Relaxed structures from a DFT study of these cases:
- an N dangling bond (backed by two Ga and one Al) with added H near the interface of Si3N4 on the polar faces of Al0.25Ga0.75N
- an N dangling bond (backed by two Ga and one Al) near the interface of Si3N4 on the polar faces of Al0.25Ga0.75N

They can include metastable forms and reference structures, such as a clean host or a free molecule. Learned potentials proposed many of the starting structures, and made any amorphous part.

A periodic cell (Al20Ga55H21N146Si50), relaxed in r2SCAN:
292
Lattice="11.4786 0 0 -0.4415 11.4701 0 -0.3003 -0.2072 23.7841" pbc="T T T"
H 7.258 10.328 0.014
N 10.193 1.203 0.476
N 0.032 6.637 0.539
N 9.169 4.412 0.681
N 6.987 1.985 0.78
N 3.831 2.721 0.831
N 0.744 3.521 0.844
N 6.084 5.032 0.762
N 2.118 8.907 0.844
N 10.56 9.687 0.816
N 4.302 11.082 0.774
N 1.632 0.421 0.946
N 3.092 5.817 0.922
N 8.298 7.376 0.911
N 5.238 8.047 0.903
N 7.463 10.427 0.998
Ga 8.739 2.499 1.24
Ga 10.134 7.866 1.327
Al 9.245 10.971 1.304
Ga 6.532 0.283 1.42
Ga 3.356 0.898 1.433
Al 0.4 1.68 1.357
Ga 5.686 3.193 1.394
Ga 2.575 4.105 1.447
Ga 10.947 4.877 1.397
Ga 7.83 5.578 1.44
Al 4.756 6.274 1.44
Ga 1.78 7.056 1.375
Al 0.831 10.195 1.416
Ga 6.982 8.637 1.535
Ga 3.897 9.337 1.493
N 8.786 2.519 3.249
N 9.223 10.941 3.225
N 0.354 1.758 3.271
N 10.96 4.85 3.309
N 10.097 7.847 3.287
N 0.856 10.081 3.324
N 6.523 0.211 3.367
N 3.487 0.959 3.38
N 5.658 3.325 3.352
N 2.573 4.064 3.395
N 7.82 5.552 3.363
N 4.817 6.332 3.363
N 1.731 7.116 3.367
N 6.943 8.617 3.444
N 3.892 9.324 3.417
Ga 1.681 0.45 3.918
Ga 10.092 1.244 3.938
Ga 6.994 2.018 3.927
Ga 9.197 4.29 3.947
Al 3.037 5.833 3.924
Ga 10.541 9.654 3.927
Ga 3.898 2.759 3.982
Ga 0.801 3.523 3.961
Al 6.082 5.061 3.968
Ga -0.039 6.614 3.988
Ga 8.327 7.347 3.971
Al 5.211 8.082 4.008
Al 2.132 8.861 3.994
Ga 7.451 10.438 3.963
Ga 4.34 11.148 4.03
N 2.995 5.847 5.847
N 1.69 0.463 5.89
N 10.093 1.23 5.891
N 6.984 1.961 5.898
N 3.891 2.754 5.924
N 0.772 3.548 5.916
N 9.249 4.303 5.897
N 6.102 5.047 5.853
N -0.034 6.562 5.938
N 8.332 7.363 5.907
N 5.188 8.132 5.888
N 2.16 8.855 5.895
N 10.532 9.655 5.878
N 7.419 10.459 5.916
N 4.366 11.132 5.981
Al 6.544 0.216 6.527
Ga 8.758 2.502 6.509
Ga 5.666 3.263 6.529
Ga 2.566 4.054 6.52
Al 10.979 4.805 6.518
Ga 7.87 5.56 6.493
Ga 4.771 6.323 6.515
Al 1.718 7.099 6.49
Ga 10.11 7.877 6.529
Ga 6.973 8.646 6.5
Al 3.89 9.368 6.52
Ga 0.828 10.149 6.547
Ga 9.207 10.919 6.539
Ga 3.45 0.967 6.56
Ga 0.382 1.741 6.555
N 6.534 0.218 8.431
N 10.99 4.793 8.414
N 7.824 5.556 8.428
N 1.724 7.098 8.379
N 6.943 8.627 8.444
N 3.92 9.331 8.41
N 3.42 1.004 8.522
N 0.415 1.702 8.526
N 8.755 2.504 8.451
N 5.629 3.286 8.488
N 2.609 4.009 8.481
N 4.825 6.317 8.473
N 10.104 7.913 8.47
N 0.844 10.194 8.52
N 9.21 10.917 8.491
Ga 9.197 4.314 9.026
Al 6.105 5.034 9.048
Ga -0.041 6.605 9.024
Ga 8.313 7.361 9.011
Al 5.22 8.092 9.027
Ga 10.085 1.238 9.107
Ga 6.979 2 9.089
Al 3.897 2.759 9.1
Ga 0.839 3.519 9.13
Ga 3.019 5.816 9.088
Ga 2.152 8.86 9.111
Ga 7.426 10.41 9.081
Ga 4.307 11.136 9.062
Al 1.716 0.456 9.167
Ga 10.557 9.695 9.187
N 9.193 4.314 10.949
N 6.127 5.003 10.941
N -0.018 6.644 10.946
N 8.342 7.382 10.92
N 5.21 8.089 10.913
N 3.901 2.766 10.999
N 2.964 5.843 11.034
N 7.429 10.413 11.042
N 4.261 11.051 11.002
N 1.685 0.456 11.092
N 10.067 1.297 11.051
N 7.038 1.982 11.06
N 0.817 3.497 11.129
N 2.178 8.808 11.078
N 10.557 9.756 11.206
Ga 10.966 4.868 11.524
Ga 6.463 0.168 11.587
Al 8.785 2.58 11.576
Ga 5.668 3.23 11.628
Ga 7.859 5.622 11.58
Ga 4.782 6.274 11.553
Ga 10.097 7.902 11.599
Ga 6.983 8.598 11.559
Al 3.927 9.27 11.604
Ga 3.474 0.97 11.708
Al 0.35 1.708 11.652
Al 1.669 7.072 11.673
Ga 2.603 4.059 11.78
Ga 9.129 11.027 11.754
Ga 0.942 10.118 11.867
H 0.226 1.511 13.229
H 3.722 1.125 13.287
N 6.091 0.007 13.418
N 8.941 2.946 13.383
N 10.792 5.202 13.45
N 6.98 8.284 13.446
N 8.073 5.772 13.496
N 5.005 6.112 13.451
N 1.394 7.152 13.545
N 9.992 7.818 13.492
N 4.057 8.696 13.552
N 5.575 3.143 13.721
N 2.953 4.274 13.653
N 9.021 -0.003 13.798
N 1.569 9.833 13.813
H 6.548 3.392 13.938
H -0.018 4.535 13.868
Si 9.146 4.567 13.932
H 4.26 9.631 13.946
Si 8.395 7.417 14.004
Si 5.489 7.621 14.039
Si -0.214 6.841 14.112
Si 4.556 4.656 14.207
H 0.441 2.649 14.292
Si 2.381 8.347 14.312
Si 5.6 1.342 14.444
H 9.319 10.971 14.351
Si 6.956 11.184 14.479
Si 8.836 1.722 14.562
N 0.549 3.39 14.999
N 7.257 1.386 15.14
Si 2.172 3.895 15.115
Si 0.887 10.603 15.108
N 1.516 0.805 15.376
N 10.662 10.642 15.537
N 9.202 4.321 15.601
N 3.366 2.736 15.706
N 5.691 7.658 15.749
N 8.466 7.858 15.712
N 4.656 0.465 15.769
N 10.091 1.835 15.766
N 6.592 10.18 15.785
N 4.711 4.832 15.939
N -0.384 6.789 15.865
Si 10.614 3.455 16.024
N 2.807 8.052 16.002
Si -0.109 0.803 16.139
Si 3.015 1.176 16.144
H 9.042 5.114 16.207
N 1.952 5.252 16.24
Si 7.037 8.591 16.292
Si 9.807 7.586 16.748
Si 4.372 7.933 16.74
N 1.281 10.024 16.747
Si 4.538 3.342 16.836
Si 5.273 10.868 16.775
H 6.427 2.069 16.927
Si 3.447 5.394 17.047
Si 0.5 5.743 16.994
Si -0.37 10.195 17.161
Si 2.514 9.178 17.444
N 4.249 9.58 17.379
N 11.073 4.203 17.468
N 5.697 2.366 17.582
H 6.809 6.043 17.698
N 2.587 1.354 17.792
N 10.302 8.906 17.803
N -0.151 0.315 17.86
N 9.398 6.433 17.939
N 4.063 6.703 17.94
N 6.857 0.123 18.032
N 7.085 8.77 18.005
N 3.494 4.006 18.051
H 2.035 0.616 18.204
N 0.602 6.736 18.433
H 8.758 2.127 18.488
Si 7.931 5.988 18.649
Si 7.379 10.361 18.736
Si 2.669 2.736 18.795
Si 10.067 3.872 18.912
Si 5.916 1.275 19.011
N 9.643 2.194 18.986
N 8.361 4.425 19.198
Si 10.566 6.492 19.214
N 2.113 8.855 19.174
Si 10.364 0.669 19.284
N 8.983 10.653 19.368
Si 10.135 9.277 19.517
Si 6.511 8.13 19.57
Si 4.289 6.278 19.66
Si 1.605 7.28 19.747
N 4.979 -0.068 19.812
N 1.304 3.034 19.835
N 10.933 4.97 19.935
N 3.817 2.3 19.973
N 5.438 4.903 20.013
N 2.587 5.876 20.112
N 7.529 6.882 20.094
N 4.905 7.919 20.12
N 6.403 2.473 20.233
N 9.986 7.739 20.214
N 6.64 9.757 20.172
Si 7.116 4.038 20.294
N 2.145 0.312 20.381
N -0.028 9.918 20.414
Si 1.125 4.664 20.486
Si 1.699 10.043 20.45
Si 3.774 0.741 20.65
Si 4.898 3.372 20.606
Si 4.784 9.734 20.657
Si 1.13 1.593 20.914
H -0.39 10.718 20.943
N 10.986 0.942 21.004
Si 8.72 7.381 21.32
N 0.852 7.324 21.474
N 3.139 9.858 21.537
Si 7.266 10.095 21.768
H 1.738 7.067 21.933
N 8.365 0.285 22.013
N 7.346 4.321 22.035
N 0.751 4.826 22.201
N 9.538 6.026 22.215
N 8.222 8.753 22.165
H 7.559 0.831 22.34
N 4.076 0.941 22.33
N 4.504 3.651 22.262
N 5.534 10.143 22.263
Si 9.804 1.256 22.373
N 1.666 2.296 22.402
N 10.099 3.034 22.383
H 5.47 6.144 22.388
Si -0.198 6.257 22.497
Si 8.952 4.399 22.692
Si 5.762 4.753 22.792
Si 4.05 10.824 22.808
Si 3.422 2.412 22.895
Si 0.362 3.343 22.905
H 1.876 8.718 23.606
H 10.228 9.451 23.575
H 7.942 7.327 23.683
H 4.97 7.904 23.667
